DFT results

## ordered Cd₀.₅Zn₀.₅Sb₂ (P2₁/c)
r²SCAN+rVV10 results
density: 5.62 g/cm³
energy above competing phases: 7 meV/atom
cohesive energy: 2.41 eV/atom

## WMoO₂S₂ (Pmc2₁)
r²SCAN+rVV10 results
density: 7.26 g/cm³
energy above competing phases: 144 meV/atom
cohesive energy: 5.78 eV/atom

## KNaSb₂Se₄ (P-1)
r²SCAN+rVV10 results
density: 4.51 g/cm³
energy above competing phases: 19 meV/atom
cohesive energy: 3.07 eV/atom

## MgGe₃Te₄ (Pm-3m)
r²SCAN+rVV10 results
density: 5.98 g/cm³
cohesive energy: 3.27 eV/atom

## Sr₂ZnSb₂ (Pm)
r²SCAN+rVV10 results
density: 5.19 g/cm³
energy above competing phases: 27 meV/atom
cohesive energy: 3.22 eV/atom
states at Fermi level: 0.04 per eV per atom

## LiIr₃O₈ (C2/m)
r2SCAN meta-GGA results
density: 9.42 g/cm³
cohesive energy: 4.83 eV/atom
states at Fermi level: 0.406 per eV per atom

## ZrNb₈ (R-3)
r2SCAN meta-GGA results
density: 8.32 g/cm³
energy above competing phases: 37 meV/atom
cohesive energy: 6.31 eV/atom
states at Fermi level: 1.58 per eV per atom

## Ga₄V₂O₉ (P-3c1)
r²SCAN+U results
density: 5.89 g/cm³
energy above competing phases: 41 meV/atom

## MgInMoF₆ (Imma)
r²SCAN+U results
density: 3.83 g/cm³
energy above competing phases: 31 meV/atom

## PtAu₃H₂ (Cmcm)
r²SCAN+D4 results
density: 16.69 g/cm³
states at Fermi level: 0.176 per eV per atom

## Mg3V2O8 (R-3m)
r2SCAN meta-GGA results
density: 3.53 g/cm³
energy above competing phases: 19 meV/atom
cohesive energy: 5.68 eV/atom
experimental value: Mg3V2O8 (orthorhombic, Cmce): density 3.473 g/cm³ (calculated from unit cell, X-ray)

## InGa₂Al₂Sb₅ (C2)
r²SCAN+rVV10 results
density: 5.10 g/cm³
energy above competing phases: 5 meV/atom
cohesive energy: 3.23 eV/atom

## ScHf₄Ir₃Pt₂Sn₂Bi₂Te (Imm2)
r2SCAN meta-GGA results
density: 12.86 g/cm³
energy above competing phases: 37 meV/atom

## LiNi₂Si (Fm-3m)
r2SCAN meta-GGA results
density: 6.13 g/cm³
energy above competing phases: -47 meV/atom
cohesive energy: 4.37 eV/atom
states at Fermi level: 0.54 per eV per atom

## BaSn₇S₈ (Cm)
r²SCAN+rVV10 results
density: 4.92 g/cm³
energy above competing phases: 18 meV/atom
cohesive energy: 3.95 eV/atom

## Sr₃TeO₆ (P2₁/c)
r2SCAN meta-GGA results
density: 5.42 g/cm³
cohesive energy: 5.02 eV/atom